compound, space group, case, theory, remark, result
Zr4N, #65, -, HSE06, -, density of states N(E) averaged over approximately E_F ± 0.2 eV 0.322 states/eV per atom
In4N2PAs, #6, +4.5% shear deformation between [010] and [001], r²SCAN, -, density of states N(E) averaged over approximately E_F ± 0.2 eV 0.121 states/eV per atom; strain energy per atom 4.281 meV/atom; stress in shear 1.414 GPa
RuRhPtAl3, Amm2, "+3% biaxial strain in the (001) plane, other dimensions held", AM05, -, density of states N(E) averaged over approximately E_F ± 0.2 eV 0.248 states/eV per atom
Cu2Si, #71, -, r²SCAN, -, density of states N(E) averaged over approximately E_F ± 0.2 eV 0.255 states/eV per atom; mean magnitude of the group velocity on the Fermi surface 8.770 10⁵ m/s; Drude plasma energy ħω_p averaged over directions 7.440 eV; direction-averaged resistivity scaling figure of merit (ρ_0λ) 8.914 10⁻¹⁶ Ω m²; energy relative to the P-62m phase 2.58 meV/atom
Ti2Cu2InGa, #187, fixed Ti2Pd2InGa cell, HSE06, -, density of states N(E) averaged over approximately E_F ± 0.2 eV 0.484 states/eV per atom
Ga4AlN2As3, R3m, +1% biaxial strain in the (0001) plane, r²SCAN+D3(BJ), -, density of states N(E) averaged over approximately E_F ± 0.2 eV 0.091 states/eV per atom
RuMnTe4, #10, -, HSE06, -, density of states N(E) averaged over approximately E_F ± 0.2 eV 0.442 states/eV per atom; spin polarization around the Fermi energy -11.71 %; largest single-site spin moment (m_max) 3.993 μB
ZrNiCu4, #216, -, r²SCAN, -, density of states N(E) averaged over approximately E_F ± 0.2 eV 0.409 states/eV per atom
SrCaLi2Sn2, P-3m1, -, BEEF-vdW, -, density of states N(E) averaged over approximately E_F ± 0.2 eV 0.575 states/eV per atom
ZrIrCoAl, #216, -, LDA, -, density of states N(E) averaged over approximately E_F ± 0.2 eV 0.593 states/eV per atom; mean magnitude of the group velocity on the Fermi surface 3.140 10⁵ m/s; spin polarization around the Fermi energy -1.41 %; largest single-site spin moment (m_max) 0.706 μB
RhSi2, #225, -, SCAN, -, density of states N(E) averaged over approximately E_F ± 0.2 eV 0.307 states/eV per atom; mean magnitude of the group velocity on the Fermi surface 9.024 10⁵ m/s
CdZnGe2Bi4, #82, "-4.5% biaxial strain in (001), no Poisson relaxation", r²SCAN, -, density of states N(E) averaged over approximately E_F ± 0.2 eV 0.062 states/eV per atom; strain energy per atom 42.83 meV/atom; average in-plane stress (tensile positive) -5.114 GPa
Ti2SnN, #194, -, HSE12s, -, density of states N(E) averaged over approximately E_F ± 0.2 eV 0.523 states/eV per atom
L12 TiCo3, Pm-3m, +1.5% biaxial strain in the (001) plane, LDA (VWN), -, density of states N(E) averaged over approximately E_F ± 0.2 eV 1.526 states/eV per atom; mean magnitude of the group velocity on the Fermi surface 2.232 10⁵ m/s; largest single-site spin moment (m_max) 0.000 μB
Ir2PtNi, #119, -0.75% isotropic strain within the (001) plane, r²SCAN, -, density of states N(E) averaged over approximately E_F ± 0.2 eV 1.108 states/eV per atom; mean magnitude of the group velocity on the Fermi surface 3.575 10⁵ m/s; strain energy per atom 2.326 meV/atom; average in-plane stress (tensile positive) -3.886 GPa
AuPd2Sn2Sb, #166, fixed AuIn2Sn2Sb cell, PBEsol, doubtful, density of states N(E) averaged over approximately E_F ± 0.2 eV 0.578 states/eV per atom